Simulation summary

the reaction Ir(EtCp)(chd)* → Ir(chd)* + (EtCp)* on Ir(211) precovered with 7.7 NH per nm² (1.82 nm² cell, chd: 1,3-cyclohexadiene) was studied in RPBE//rev-vdW-DF2 (remark: it binds differently on the clean surface), where its transition-state energy relative to that on the clean surface, both referenced to the gas phase equals 4.28 eV.